Within ωB97X-D3(BJ), the gas-phase reaction MoI4 + HCOOH → Mo(HCOO)I3 + HI is found to have a reaction entropy at 298 K and 1 bar of -7.1 J/(mol K) and a zero-point contribution to the reaction enthalpy of -13.2 kJ/mol. the gas-phase ligand-exchange reaction PtHCl(CO)2 + AlH3 → PtH2(CO)2 + AlH2Cl was studied in ωB97X-D3(BJ), where its reaction entropy at 298 K and 1 bar equals 10.9 J/(mol K) and its zero-point contribution to the reaction enthalpy equals 4.4 kJ/mol. Within ωB97X-D3(BJ), the gas-phase silylation NbH3Cp2 + SiH4 → NbH3(SiH3)Cp + CpH is found to have a reaction entropy at 298 K and 1 bar of 71.1 J/(mol K) and a zero-point contribution to the reaction enthalpy of -4.8 kJ/mol. the gas-phase protolysis Ti(OH)3I + H2O → Ti(OH)4 + HI was studied in ωB97X-D3(BJ), where its reaction entropy at 298 K and 1 bar equals -4.0 J/(mol K) and its zero-point contribution to the reaction enthalpy equals -10.3 kJ/mol. Within ωB97X-D3(BJ), the gas-phase ligand-exchange reaction SiHCl3 + In(CH3)3 → SiHCl2CH3 + In(CH3)2Cl is found to have a reaction entropy at 298 K and 1 bar of -1.5 J/(mol K) and a zero-point contribution to the reaction enthalpy of 5.0 kJ/mol. the gas-phase reaction between MoOCl3 and SiF2 yielding the insertion product MoO(SiClF2)Cl2 was studied in ωB97X-D3(BJ), where its reaction entropy at 298 K and 1 bar equals -177.1 J/(mol K) and its zero-point contribution to the reaction enthalpy equals 8.1 kJ/mol. Within ωB97X-D3(BJ), the gas-phase abstraction Si(CH3)3(N(CH3)2) + Cl → Si(CH2)(CH3)2(N(CH3)2) + HCl is found to have a reaction entropy at 298 K and 1 bar of 29.2 J/(mol K) and a zero-point contribution to the reaction enthalpy of -17.8 kJ/mol. Within ωB97X-D3(BJ), the gas-phase oxidative addition WCp2 + PH3 → WH(PH2)Cp2 is found to have a reaction entropy at 298 K and 1 bar of -164.7 J/(mol K) and a zero-point contribution to the reaction enthalpy of 17.3 kJ/mol. Within ωB97X-D3(BJ), the gas-phase protolysis MoHCp(CO)3 + N2H4 → Mo(NH2NH)Cp(CO)3 + H2 is found to have a reaction entropy at 298 K and 1 bar of -45.4 J/(mol K) and a zero-point contribution to the reaction enthalpy of -20.4 kJ/mol. ScBr3 + CH3CH(CH3)OH → Sc(CH3CH(CH3)O)Br2 + HBr (protonolysis, gas phase) was studied in ωB97X-D3(BJ), where its reaction entropy at 298 K and 1 bar equals -9.2 J/(mol K) and its zero-point contribution to the reaction enthalpy equals -12.1 kJ/mol. the gas-phase reaction InCl3 + HBr → InBrCl2 + HCl was studied in ωB97X-D3(BJ), where its reaction entropy at 298 K and 1 bar equals 6.9 J/(mol K) and its zero-point contribution to the reaction enthalpy equals 0.9 kJ/mol. the gas-phase abstraction Nb((CH3)3CN)(N(CH3)2)3 + OH → Nb((CH3)3CN)(CH3NCH2)(N(CH3)2)2 + H2O was studied in ωB97X-D3(BJ), where its reaction entropy at 298 K and 1 bar equals 30.7 J/(mol K) and its zero-point contribution to the reaction enthalpy equals -4.9 kJ/mol. Within ωB97X-D3(BJ), the gas-phase reaction Ta(NH2)2F3 + NH3 → Ta(NH2)3F2 + HF is found to have a reaction entropy at 298 K and 1 bar of -8.4 J/(mol K) and a zero-point contribution to the reaction enthalpy of -7.6 kJ/mol. Within ωB97X-D3(BJ), the gas-phase ligand-exchange reaction HfH3Cl + AlH3 → HfH4 + AlH2Cl is found to have a reaction entropy at 298 K and 1 bar of -1.5 J/(mol K) and a zero-point contribution to the reaction enthalpy of -0.1 kJ/mol. Within ωB97X-D3(BJ), the gas-phase addition MoO2(acac)2 + H2O → MoO(acac)2(OH)2 (acac: acetylacetonate) is found to have a reaction entropy at 298 K and 1 bar of -162.7 J/(mol K) and a zero-point contribution to the reaction enthalpy of 13.9 kJ/mol. the gas-phase reaction between Ti(CH3)Cl3 and SiF2 yielding the insertion product Ti(SiClF2)(CH3)Cl2 was studied in ωB97X-D3(BJ), where its reaction entropy at 298 K and 1 bar equals -160.1 J/(mol K) and its zero-point contribution to the reaction enthalpy equals 5.1 kJ/mol. the gas-phase reaction TaBr5 + CH3SH → Ta(CH3S)Br4 + HBr was studied in ωB97X-D3(BJ), where its reaction entropy at 298 K and 1 bar equals -13.4 J/(mol K) and its zero-point contribution to the reaction enthalpy equals -3.2 kJ/mol. Within ωB97X-D3(BJ), the gas-phase reaction Nb(CH3O)5 + HI → Nb(CH3O)4I + CH3OH is found to have a reaction entropy at 298 K and 1 bar of 9.3 J/(mol K) and a zero-point contribution to the reaction enthalpy of 14.1 kJ/mol. the gas-phase protolysis WO(OH)2Cl2 + H2O → WO(OH)3Cl + HCl was studied in ωB97X-D3(BJ), where its reaction entropy at 298 K and 1 bar equals -2.3 J/(mol K) and its zero-point contribution to the reaction enthalpy equals -7.1 kJ/mol. Within ωB97X-D3(BJ), the gas-phase abstraction Ru(Me-amd)2(CO)2 + OH → Ru(CH3NC(CH2)NCH3)(Me-amd)(CO)2 + H2O (Me-amd: N,N'-dimethylacetamidinate) is found to have a reaction entropy at 298 K and 1 bar of 4.3 J/(mol K) and a zero-point contribution to the reaction enthalpy of -2.0 kJ/mol. ligand exchange between RuF5 and SiH3N(CH3)2 to give Ru(N(CH3)2)F4 and SiH3F in the gas phase was studied in ωB97X-D3(BJ), where its reaction entropy at 298 K and 1 bar equals -22.0 J/(mol K) and its zero-point contribution to the reaction enthalpy equals 1.0 kJ/mol. Within ωB97X-D3(BJ), oxygen atom transfer between IrCl(CO)3 and N2O to give IrOCl(CO)3 and N2 in the gas phase (remark: a species has a lower, rearranged form) is found to have a reaction entropy at 298 K and 1 bar of -2.3 J/(mol K) and a zero-point contribution to the reaction enthalpy of -7.5 kJ/mol. Within ωB97X-D3(BJ), the gas-phase oxidative addition Rh(CH2CHCH2)(CO) + CH3OH → RhH(CH2CHCH2)(CH3O)(CO) is found to have a reaction entropy at 298 K and 1 bar of -167.3 J/(mol K) and a zero-point contribution to the reaction enthalpy of -2.4 kJ/mol. ReCl5 + HN(CH3)2 → Re(N(CH3)2)Cl4 + HCl (protonolysis, gas phase) was studied in ωB97X-D3(BJ), where its reaction entropy at 298 K and 1 bar equals -10.9 J/(mol K) and its zero-point contribution to the reaction enthalpy equals -11.5 kJ/mol.